Formula & Symmetry & System & Method & Remark & Highest phonon wavenumber at q = 0 (without LO–TO splitting) [cm-1] \\
\hline
CdCl$_2$ & - & two-dimensional crystal, uniaxial ΔL/L$_0$ = +3% along the in-plane direction orthogonal to a shortest lattice vector & DFT-PBEsol & without LO-TO splitting & 230 \\
ScAl$_3$C$_3$ & P6$_3$/mmc & under uniaxial strain of +1% in the [0001] direction & CHGNet 0.3.0 (machine-learned potential) & without LO-TO splitting & 651 \\